Computed values

Task: estimate the r²SCAN+rVV10 result for t-phase ZrO₂ (P42/nmc) with 3.12% Mg (cation-site basis) and 1.56% compensating O vacancies (O-site basis) (coherent with the (111) plane of the polar phase at +1% biaxial strain, in its own most stable orientation, one SQS supercell (Zr₃₁MgO₆₃)).
Answer: cell volume normalized per cation site 33.85 Å3 and average in-plane normal stress, (σ_1 + σ_2)/2, tension positive 2.3 GPa